Calculated properties

According to rev-vdW-DF2, the reaction Rh(Cp)* → Rh(cyclo[CCHCHCHCH])* + H* on Si-terminated MnP-type RhSi(011) (axes b < a < c) precovered with 15.2 Si per nm² (1.58 nm² cell) (remark: this method missed its lab check on clean surfaces' barriers; the surface itself rearranges; an adsorbed state may be short-lived) has a reverse activation barrier from the separately adsorbed products of 2.02 eV.
At the rev-vdW-DF2 level, the elementary step HCOOH* ⟶ HCOO* + H* on a Ru(10-15) surface precovered with 4-isopropyltoluene at 0.6 nm⁻² (1.69 nm² cell, cymene: p-cymene) (remark: this method missed its lab check on clean surfaces' barriers; the search may have missed a lower arrangement of the layer) shows a reverse activation barrier from the separately adsorbed products of 1.76 eV.
According to RPBE//rev-vdW-DF2, the reaction OH* → H* + O* on Si-terminated tetragonal WSi2(112) precovered with 14.5 O per nm² (1.24 nm² cell) (remark: the surface itself rearranges; the layer rearranges into a lower form than its reference; the layer rearranges into a higher form than its reference, and a lower one may exist; the layer has a lower arrangement that the search missed; may include a further rebuilding of the surface) has a reverse activation barrier from the separately adsorbed products of 2.10 eV.
At the r²SCAN+rVV10//rev-vdW-DF2 level, the reaction SiHCl3* → SiHCl2* + Cl* on Si-terminated NbSi2(10-12) precovered with 3.9 N(CH3)2 per nm² (1.53 nm² cell) (remark: the same calculation in rev-vdW-DF2 missed its lab check on clean surfaces' barriers; the surface itself rearranges; the layer rearranges into a higher form than its reference, and a lower one may exist; the barrier may be too low, as DFT didn't follow the whole path) shows a reverse activation barrier from the separately adsorbed products of 1.75 eV.